Sn₄GeC₃ (P4̄3m); DFT-PBEsol; bulk modulus 101 GPa
NaScNCl (R3m); PET-MAD-S 1.6 (machine-learned potential); bulk modulus 68 GPa